First-principles data

## SrPd2In (space group P63/mmc)
DFT-PBEsol results
bulk elastic modulus: 49 GPa

## CSi$_{4}$ (space group C2/m, no. 12)
DFT-r2SCAN results
bulk elastic modulus: 122 GPa

## InAsS$_{3}$Se (space group P1, no. 1)
DFT-PBEsol results
bulk elastic modulus: 19 GPa

## cesium iodide (space group Fm$\bar{3}$m, no. 225)
DFT-PBEsol results
bulk elastic modulus: 10 GPa
experiment: CsI (Pm-3m): bulk modulus = 12.6 GPa

## Ba2RuRhGe2 (space group P-4m2)
PET-OMat-S (machine-learned potential) results
bulk elastic modulus: 41 GPa

## PtSeO$_{4}$ (space group I$\bar{4}$, no. 82)
DFT-PBEsol results
bulk elastic modulus: 51 GPa

## Ba$_{3}$SrLi$_{3}$AgAs$_{4}$ (space group Cm, no. 8)
DFT-r2SCAN results
bulk elastic modulus: 42 GPa

## VNiSi (space group C2/m)
DFT-PBEsol results
bulk elastic modulus: 205 GPa